{"formula": "intermetallic MgIrNiGa", "sg": "F-43m", "case": "Ca_Mg, x_Ca = 25%", "xc": "BLYP", "density of states within about 0.4 eV of the Fermi level [states/eV per atom]": 0.410}